Calculated properties

According to HSE06-D3(BJ)//r²SCAN+rVV10, the etch step (*O)2SiCl2 + HCl(g) + H2O(g) → (*O)SiCl3 + *OH + H2O(g) (HCl breaking the Si-O back bond, with H2O as the proton's relay) on OH-terminated α-quartz SiO2(0001) (geminal silanols, 9.7 OH/nm²) (1.44 nm² cell) has a calculated gap between the highest occupied and lowest unoccupied levels of the thin slab before reaction, including surface states of 7.43 eV, a highest occupied level of the slab relative to the vacuum level before reaction of -9.07 eV, a lowest unoccupied level of the slab relative to the vacuum level before reaction of -1.65 eV, a calculated post-step slab gap (thin slab, incl. surface states, free of gaseous products) of 7.48 eV, a highest occupied energy level of the slab relative to vacuum after the reaction step and removal of any gaseous product of -8.95 eV and a lowest unoccupied eigenvalue of the reacted slab, referenced to the vacuum level, with no gas-phase products present of -1.47 eV.
At the HSE06-D3(BJ)//r²SCAN+rVV10 level, the etch step SF6(g) → F (on 1 Si) + SF5 (near the surface, with no covalent bond to it), with the surface's N-Si and N-Si parted (SF6 breaking its S-F bond) on clean β-Si3N4(10-10) surface (1.32 nm² cell) shows a calculated gap between the highest occupied and lowest unoccupied levels of the thin slab before reaction, including surface states of 2.74 eV, a highest occupied level of the slab relative to the vacuum level before reaction of -5.70 eV, a lowest unoccupied level of the slab relative to the vacuum level before reaction of -2.96 eV and a calculated electronic band gap of the product-adsorbed thin slab, with surface states included of 1.27 eV.
According to r²SCAN+rVV10, the etch step (*Si)(*SiH)Si(OH)2 + H2O(g) + H2O(g) → (*SiH)Si(OH)3 + *SiH + H2O(g) (H2O breaking the Si-Si back bond, with a second H2O as the proton's relay; once the site has reacted with 1 H2O) on Si(110):H (1 H per top Si) (1.25 nm² cell) (remark: its k-points omit Γ, so the gap may be too wide) has a calculated gap between the highest occupied and lowest unoccupied levels of the thin slab before reaction, including surface states of 2.04 eV and a calculated post-step slab gap (thin slab, incl. surface states, free of gaseous products) of 2.12 eV.